DFT results

ordered KCl0.6Br0.4(100) surface (space group C2/m, no. 12), 19.9 Å thick layer | PBE | surface energy 0.29 J m-2
1T-SnSe2 (space group P-3m1), sheet, 1 layer | HSEsol | calculated E_g (direct) 1.752 eV; vs measured: bulk SnSe2 (CdI2 type, P-3m1): smallest direct gap = 1.97 eV (single crystal, 77 K, allowed direct transitions, optical absorption edge)
Al2O3(11-20) surface (space group R-3, no. 148), 7.2 Å thick layer | HSE06@PBE | electron affinity 3.33 eV; vs measured: Al2O3 (amorphous): electron affinity = 3 eV
HfZrO4, (010) film, about 10 Å thick (on the ordered crystal's own axes), with S for the outermost O | HSE06@PBE | ionisation energy 7.65 eV